Computed values

compound  symmetry  case  method  ionization energy [eV]
Ca4FeO5  I4/m  (100) facet, film thickness 14.7 Å  HSE06  3.03